Calculated properties

When an O atom (bonded to 2 In, 1 Ga and 1 Zn; 3.89 Å from the defect) at an O vacancy (charge +2; the missing O was bonded to 2 In, 1 Ga and 1 Zn; nearest metals Zn at 2.2 Å, Ga at 2.3 Å, In at 2.5 Å, In at 2.5 Å and Ga at 3.2 Å) in amorphous In-Ga-Zn oxide (In:Ga:Zn = 4:1:1) is calculated with LAK on r2SCAN geometries (remark: such values missed their lab check; a learned potential made the glass; includes a lasting rearrangement of the glass), the quadrupole coupling C_Q of ¹⁷O is -1.86 MHz.

We ran LAK on r2SCAN geometries on an O atom (bonded to 3 Ga at 1.88 to 1.96 Å) in amorphous Ga2O3 (defect-free, quenched sample 8) (remark: such values missed their lab check; a learned potential made the glass) and found that its quadrupole coupling C_Q of ¹⁷O is 3.11 MHz.

We ran LAK on r2SCAN geometries on an O atom (bonded to 2 In, 1 Ga and 1 Zn; 3.18 Å from the defect) at interstitial H (charge -1; as a hydroxyl; nearest metals In at 2.6 Å, Zn at 2.6 Å, Zn at 2.6 Å, In at 2.7 Å and In at 2.8 Å) in amorphous mixed oxide of indium, gallium and zinc in the atomic proportions 2:1:2 (remark: such values missed their lab check; a learned potential made the glass; it may ionize in a larger cell; metals trap two of the electrons, and in HSE06 such forms are almost never as stable as charge +1) and found that its quadrupole coupling C_Q of ¹⁷O is -3.52 MHz.

We ran r2SCAN with semicore states on an O atom (bonded to 2 Ga and 1 Zn at 1.83 to 2.01 Å) in amorphous GaZnO_x (Ga/Zn = 1/1) (quenched structure 6, no defects) (remark: such values missed their lab check; a learned potential made the glass; the sign means little, as η is near 1) and found that its quadrupole coupling C_Q of ¹⁷O is 4.74 MHz.

When an O atom (bonded to 2 In and 1 Ga; to 3 In and 1 Ga without the defect; 3.78 Å from the defect) at an O vacancy with one H 4.3 Å away (charge -1; as H on metal; the missing O was bonded to 2 In and 1 Ga; the metals nearest to the vacant site are In at 1.8 Å, In at 2.0 Å, In at 2.2 Å, In at 2.3 Å and In at 3.8 Å) in amorphous InGaO_x (In/Ga = 2/1) is calculated with LAK on r2SCAN geometries (remark: such values missed their lab check; a learned potential made the glass; it may ionize in a larger cell; metals trap two of the electrons, and in HSE06 such forms are almost never as stable as charge +1), the quadrupole coupling C_Q of ¹⁷O is 4.22 MHz.

When an O atom (bonded to 3 In; 3.31 Å from the defect) at an O vacancy with one H 2.5 Å away (charge -1; as H on metal; the missing O was bonded to 3 In and 1 Zn; the metals nearest to the vacant site are In at 1.6 Å, In at 1.8 Å, Zn at 2.7 Å, In at 2.7 Å and In at 3.3 Å) in amorphous In-Ga-Zn oxide (In:Ga:Zn = 5:1:3) is calculated with r²SCAN (remark: such values missed their lab check; a learned potential made the glass; metals trap two of the electrons, and in HSE06 such forms are almost never as stable as charge +1), the quadrupole coupling C_Q of ¹⁷O is 4.45 MHz and the field-gradient asymmetry η is 0.61.

We ran r²SCAN on an O atom (bonded to 2 In, 1 Ga and 1 Zn; 2.67 Å from the defect) at an O vacancy holding two H (charge 0; as two H on metals; the missing O was bonded to 1 In, 1 Ga and 2 Zn; nearest metals Ga at 1.6 Å, Zn at 1.9 Å, In at 2.5 Å, Zn at 2.7 Å and Zn at 3.4 Å) in amorphous mixed oxide of indium, gallium and zinc in the atomic proportions 4:2:3 (remark: such values missed their lab check; a learned potential made the glass) and found that its quadrupole coupling C_Q of ¹⁷O is -2.34 MHz and its field-gradient asymmetry η is 0.59.

We ran HSE06 on r2SCAN geometries on an O atom (bonded to 1 In and 2 Ga; 3.68 Å from the defect) at an O vacancy (charge +2; the missing O was bonded to 2 In and 1 Ga; nearest metals In at 2.3 Å, Ga at 2.7 Å, In at 2.8 Å, Ga at 3.1 Å and Ga at 3.3 Å) in amorphous mixed oxide of indium, gallium and zinc in the atomic proportions 1:4:1 (remark: such values missed their lab check; a learned potential made the glass) and found that its quadrupole coupling C_Q of ¹⁷O is 5.08 MHz.

When an O atom (bonded to 2 In and 2 Ga at 1.91 to 2.20 Å) in amorphous InGaO_x (In/Ga = 1/1) (quenched structure 6, no defects) is calculated with r2SCAN with semicore states (remark: such values missed their lab check; a learned potential made the glass), the quadrupole coupling C_Q of ¹⁷O is 2.35 MHz.

When an O atom (bonded to 1 Ga and 2 Zn; to 1 Ga and 3 Zn without the defect; 2.78 Å from the defect) at interstitial H (charge -1; as a hydroxyl; nearest metals Zn at 2.3 Å, Zn at 2.3 Å, Zn at 2.6 Å, Zn at 2.7 Å and In at 2.8 Å) in amorphous mixed oxide of indium, gallium and zinc in the atomic proportions 1:3:6 is calculated with LAK on r2SCAN geometries (remark: such values missed their lab check; a learned potential made the glass; metals trap two of the electrons, and in HSE06 such forms are almost never as stable as charge +1), the quadrupole coupling C_Q of ¹⁷O is 4.06 MHz.

When an O atom (bonded to 4 In; 3.20 Å from the defect) at an O vacancy (charge +2; the missing O was bonded to 4 In; nearest metals In at 2.4 Å, In at 2.4 Å, In at 2.4 Å, In at 2.5 Å and In at 3.1 Å) in amorphous In2O3 is calculated with LAK on r2SCAN geometries (remark: such values missed their lab check; a learned potential made the glass), the quadrupole coupling C_Q of ¹⁷O is 3.29 MHz.

We ran r2SCAN with semicore states on an O atom (bonded to 2 In and 2 Zn at 1.97 to 2.19 Å) in amorphous In-Ga-Zn oxide (In:Ga:Zn = 5:1:6) (defect-free, quenched sample 6) (remark: such values missed their lab check; a learned potential made the glass; the sign means little, as η is near 1) and found that its quadrupole coupling C_Q of ¹⁷O is -2.50 MHz.

When an O atom (bonded to 1 In and 2 Ga; to 1 In and 1 Ga without the defect; 3.47 Å from the defect) at interstitial H (charge -1; as H on metal; nearest metals Ga at 1.7 Å, Ga at 1.8 Å, Ga at 2.7 Å, Ga at 3.2 Å and Ga at 3.2 Å) in amorphous InGaO_x (In/Ga = 1/5) is calculated with LAK on r2SCAN geometries (remark: such values missed their lab check; a learned potential made the glass; usually not the lowest form at this charge), the quadrupole coupling C_Q of ¹⁷O is 5.24 MHz.

When an O atom (bonded to 1 In and 2 Ga at 1.85 to 2.10 Å) in amorphous mixed oxide of indium, gallium and zinc in the atomic proportions 2:3:1 (quenched structure 7, no defects) is calculated with LAK on r2SCAN geometries (remark: such values missed their lab check; a learned potential made the glass), the quadrupole coupling C_Q of ¹⁷O is 4.25 MHz.

We ran LAK on r2SCAN geometries on an O atom (bonded to 2 In and 2 Zn at 1.94 to 2.32 Å) in amorphous mixed oxide of indium, gallium and zinc in the atomic proportions 3:1:1 (quenched structure 5, no defects) (remark: such values missed their lab check; a learned potential made the glass) and found that its quadrupole coupling C_Q of ¹⁷O is -1.79 MHz.

We ran r²SCAN on an O atom (bonded to 1 In, 1 Ga and 1 Zn; 2.73 Å from the defect) at an O vacancy with one H 2.2 Å away (charge -1; as H on metal; the missing O was bonded to 2 Ga and 1 Zn; the metals nearest to the vacant site are Ga at 1.6 Å, Zn at 1.7 Å, Ga at 2.7 Å, Zn at 3.1 Å and Zn at 3.2 Å) in amorphous mixed oxide of indium, gallium and zinc in the atomic proportions 1:1:2 (remark: such values missed their lab check; a learned potential made the glass; metals trap two of the electrons, and in HSE06 such forms are almost never as stable as charge +1; includes a lasting rearrangement of the glass) and found that its quadrupole coupling C_Q of ¹⁷O is 5.56 MHz and its field-gradient asymmetry η is 0.61.

We ran r²SCAN on an O atom (bonded to 1 In and 3 Zn; 2.41 Å from the defect) at an O vacancy with one H 3.2 Å away (charge -1; as H on metal; the missing O was bonded to 4 Zn; the metals nearest to the vacant site are Zn at 1.5 Å, Zn at 1.6 Å, Zn at 2.0 Å, Zn at 2.7 Å and Zn at 3.2 Å) in amorphous In-Zn oxide (In:Zn = 1:3) (remark: such values missed their lab check; a learned potential made the glass; it may ionize in a larger cell; metals trap two of the electrons, and in HSE06 such forms are almost never as stable as charge +1) and found that its quadrupole coupling C_Q of ¹⁷O is -2.12 MHz and its field-gradient asymmetry η is 0.63.

We ran HSE06 on r2SCAN geometries on an O atom (neighbours Zn at 1.94 Å (which has 4 O), Zn at 2.03 Å (4 O), Zn at 2.11 Å (4 O), In at 2.13 Å (6 O); 3.46 Å from the defect) at an O vacancy (charge +2; the missing O was bonded to 2 In and 2 Zn; nearest metals Zn at 2.1 Å, In at 2.2 Å, In at 2.3 Å, Zn at 2.5 Å and Ga at 2.7 Å) in a-InGaZnO$_{4}$ (cooling rate 3 K/ps) (remark: such values missed their lab check; a learned potential made the glass; includes a lasting rearrangement of the glass) and found that its quadrupole coupling C_Q of ¹⁷O is -3.33 MHz and its field-gradient asymmetry η is 0.42.

We ran r²SCAN on an O atom (bonded to 3 In and 1 Zn; 3.93 Å from the defect) at interstitial H (charge -1; as a hydroxyl; nearest metals Zn at 2.5 Å, In at 2.6 Å, In at 2.6 Å, In at 2.7 Å and In at 3.1 Å) in amorphous InZnO_x (In/Zn = 5/1) (remark: such values missed their lab check; a learned potential made the glass; it may ionize in a larger cell; metals trap two of the electrons, and in HSE06 such forms are almost never as stable as charge +1; includes a lasting rearrangement of the glass) and found that its quadrupole coupling C_Q of ¹⁷O is -1.90 MHz and its field-gradient asymmetry η is 0.50.

We ran r²SCAN on an O atom (neighbours Zn at 1.92 Å (which has 4 O), Zn at 2.00 Å (4 O), Ga at 2.04 Å (5 O), Ga at 2.05 Å (5 O); 3.74 Å from the defect) at interstitial H (charge -1; as H on metal; nearest metals Ga at 1.5 Å, Ga at 2.6 Å, Ga at 2.8 Å, Ga at 3.1 Å and Zn at 3.1 Å) in amorphous GaZnO_x (Ga/Zn = 2/1) (remark: such values missed their lab check; a learned potential made the glass; usually not the lowest form at this charge; includes a lasting rearrangement of the glass) and found that its quadrupole coupling C_Q of ¹⁷O is -2.11 MHz and its field-gradient asymmetry η is 0.74.

We ran r²SCAN on an O atom (bonded to 4 In; 3.46 Å from the defect) at an O vacancy (charge 0; the missing O was bonded to 2 In and 2 Zn; nearest metals In at 1.7 Å, In at 2.0 Å, Zn at 2.1 Å, Zn at 2.5 Å and In at 3.6 Å) in amorphous InZnO_x (In/Zn = 1/1) (remark: such values missed their lab check; a learned potential made the glass) and found that its quadrupole coupling C_Q of ¹⁷O is -2.24 MHz and its field-gradient asymmetry η is 0.39.

When an O atom (bonded to 3 In; 1.61 Å from the defect) at interstitial H (charge +1; as a hydroxyl; nearest metals In at 2.6 Å, In at 2.7 Å, In at 2.8 Å, In at 2.9 Å and In at 3.0 Å) in amorphous In-Zn oxide (In:Zn = 2:1) is calculated with r²SCAN (remark: such values missed their lab check; a learned potential made the glass), the quadrupole coupling C_Q of ¹⁷O is -4.63 MHz and the field-gradient asymmetry η is 0.65.

We ran r²SCAN on an O atom (bonded to 1 In and 3 Zn; 2.53 Å from the defect) at an O vacancy holding one H (charge -1; as H on metal; the missing O was bonded to 2 In and 2 Zn; nearest metals Zn at 1.5 Å, In at 1.7 Å, Zn at 2.1 Å, In at 2.5 Å and In at 3.5 Å) in amorphous mixed oxide of indium, gallium and zinc in the atomic proportions 2:1:3 (remark: such values missed their lab check; a learned potential made the glass; it may ionize in a larger cell; metals trap two of the electrons, and in HSE06 such forms are almost never as stable as charge +1) and found that its quadrupole coupling C_Q of ¹⁷O is -0.99 MHz and its field-gradient asymmetry η is 0.81.

When an O atom (bonded to 2 Ga and 1 Zn; 2.15 Å from the defect) at interstitial H (charge +1; as a hydroxyl; nearest metals Ga at 2.4 Å, In at 2.6 Å, Ga at 2.7 Å, Zn at 2.9 Å and Ga at 3.2 Å) in amorphous mixed oxide of indium, gallium and zinc in the atomic proportions 1:3:2 is calculated with HSE06 on r2SCAN geometries (remark: such values missed their lab check; a learned potential made the glass), the quadrupole coupling C_Q of ¹⁷O is 5.55 MHz.

We ran r²SCAN on an O atom (bonded to 3 Ga; 3.21 Å from the defect) at an O vacancy (charge +2; the missing O was bonded to 2 In and 1 Ga; nearest metals Ga at 2.1 Å, In at 2.2 Å, In at 2.4 Å, Ga at 2.9 Å and Ga at 3.4 Å) in amorphous InGaO_x (In/Ga = 1/2) (remark: such values missed their lab check; a learned potential made the glass) and found that its quadrupole coupling C_Q of ¹⁷O is 5.95 MHz and its field-gradient asymmetry η is 0.07.

When an O atom (bonded to 4 In; 2.58 Å from the defect) at an O vacancy holding one H (charge +1; as H on metal; the missing O was bonded to 3 In and 1 Ga; nearest metals In at 2.0 Å, In at 2.1 Å, Ga at 2.1 Å, In at 2.7 Å and Ga at 3.7 Å) in amorphous InGaO_x (In/Ga = 3/1) is calculated with r²SCAN (remark: such values missed their lab check; a learned potential made the glass), the quadrupole coupling C_Q of ¹⁷O is 2.22 MHz and the field-gradient asymmetry η is 0.46.

We ran LAK on r2SCAN geometries on an O atom (bonded to 1 In and 2 Ga at 1.85 to 2.20 Å) in amorphous mixed oxide of indium, gallium and zinc in the atomic proportions 1:2:1 (quenched structure 8, no defects) (remark: such values missed their lab check; a learned potential made the glass) and found that its quadrupole coupling C_Q of ¹⁷O is 5.68 MHz.

We ran r²SCAN on an O atom (bonded to 1 Ga and 3 Zn; 2.83 Å from the defect) at an O vacancy holding one H (charge -1; as H on metal; the missing O was bonded to 1 Ga and 2 Zn; nearest metals Zn at 1.4 Å, Ga at 1.6 Å, Zn at 2.3 Å, Zn at 3.2 Å and Zn at 3.3 Å) in amorphous GaZnO_x (Ga/Zn = 1/2) (remark: such values missed their lab check; a learned potential made the glass; metals trap two of the electrons, and in HSE06 such forms are almost never as stable as charge +1) and found that its quadrupole coupling C_Q of ¹⁷O is -2.55 MHz and its field-gradient asymmetry η is 0.63.

We ran LAK on r2SCAN geometries on an O atom (bonded to 3 Ga; 3.53 Å from the defect) at an O vacancy (charge 0; the missing O was bonded to 3 Ga; nearest metals Ga at 1.2 Å, Ga at 1.7 Å, Ga at 2.6 Å, Ga at 3.1 Å and Ga at 3.1 Å) in amorphous GaZnO_x (Ga/Zn = 5/1) (remark: such values missed their lab check; a learned potential made the glass; includes a lasting rearrangement of the glass) and found that its quadrupole coupling C_Q of ¹⁷O is 4.92 MHz.

We ran HSE06 on r2SCAN geometries on an O atom (bonded to 1 In and 2 Ga; 3.14 Å from the defect) at an O vacancy (charge 0; the missing O was bonded to 1 In and 2 Ga; nearest metals Ga at 1.1 Å, Ga at 1.7 Å, In at 2.6 Å, In at 3.0 Å and Zn at 3.3 Å) in amorphous In-Ga-Zn oxide (In:Ga:Zn = 2:1:1) (remark: such values missed their lab check; a learned potential made the glass) and found that its quadrupole coupling C_Q of ¹⁷O is -3.99 MHz.

When an O atom (bonded to 1 In and 2 Ga; 3.00 Å from the defect) at interstitial H (charge -1; as a hydroxyl; nearest metals Ga at 2.4 Å, In at 2.5 Å, In at 2.8 Å, In at 3.0 Å and In at 3.6 Å) in amorphous mixed oxide of indium, gallium and zinc in the atomic proportions 3:2:1 is calculated with HSE06 on r2SCAN geometries (remark: such values missed their lab check; a learned potential made the glass; it may ionize in a larger cell; metals trap two of the electrons, and in HSE06 such forms are almost never as stable as charge +1; the sign means little, as η is near 1), the quadrupole coupling C_Q of ¹⁷O is 4.40 MHz.